Task: estimate the PBEsol result for iron antimonate (FeSbO4) (space group C2).
Answer: mean Sb-site bond distance (CN = 4) 1.897 angstrom

Task: estimate the PBEsol result for NiAu2 (space group Cmmm) (remark: doubtful: two programs disagree under PBEsol).
Answer: electronic density of states near the Fermi level (within about 0.2 eV) 0.978 states/eV per atom

Q: What does PBEsol give for ZrVSi (space group P-62m) (cell parameters taken from ZrTiSi)?
A: The electronic density of states near the Fermi level (within about 0.2 eV) is 1.071 states/eV per atom, the spin polarisation near the Fermi level is 53.71 % and the largest on-site spin moment is 0.540 Bohr magnetons.

Q: What does GLLB-SC give for tetragonal perovskite strontium hafnate (under uniaxial strain of -1.5% in the [110] direction)?
A: The calculated E_gap is 7.20 eV.
Measurements on unstrained SrHfO3 (cubic perovskite, Pm-3m) find a band gap of 6.1 eV.

Task: estimate the r2SCAN result for Rh4NiCu5 (space group P3m1).
Answer: mean atomic volume 12.5 A^3/atom

Q: What does M06-SX give for LiTiRhSn (space group F-43m) (cell parameters taken from LiZrRhSn)?
A: The average electron effective mass is 4.38 m₀.

Q: What does rMS-RPBEl give for ZnSiSe (space group P3m1) (at 1 GPa)?
A: The electronic density of states near the Fermi level (within about 0.2 eV) is 0.300 states/eV per atom and the ⟨v_F⟩ is 9.235 10⁵ m/s.

Task: estimate the OFR2 result for RhCu5 (space group R32).
Answer: enthalpy of formation 0.04 eV/atom

Q: What does r²SCAN+SOC give for GaPd6Te (space group P4/mmm)?
A: The mean atomic volume is 15.7 A^3/atom.

Task: estimate the r2SCAN result for Sr4Mg4Ga3Sn (space group Pm).
Answer: electronic density of states near the Fermi level (within about 0.4 eV) 0.568 states/eV per atom

Task: estimate the HSE06+D3(BJ) result for ZrNAt (space group Pmmn).
Answer: calculated E_gap 1.57 eV

Q: What does HSE06 give for Ir5InAl4 (space group P4/mmm)?
A: The electronic density of states near the Fermi level (within about 0.2 eV) is 0.181 states/eV per atom, the G_VRH is 117.3 GPa, the E_VRH is 302.0 GPa, the C11 is 431.7 GPa, the C12 is 130.8 GPa and the C13 is 162.0 GPa.